Computed values

* Hf3NbC4 (space group R-3m): Eliashberg theory (on r²SCAN's linear response, with PBEsol's spin-orbit correction) γ (r2SCAN, with SOC correction if any) 6.97 mJ/(mol K²), anisotropic Migdal–Eliashberg critical temperature Tc (r²SCAN, SOC-corrected where applicable) 4.0 K, electron-phonon coupling constant λ 0.57, r2SCAN-based isotropic Migdal–Eliashberg critical temperature corrected for spin-orbit interaction where applicable 3.8 K, relative width of the superconducting gap distribution on the Fermi surface in r2SCAN, with any spin-orbit coupling correction 30 %, clean-limit London penetration depth (r2SCAN, with any spin-orbit correction) 58 nm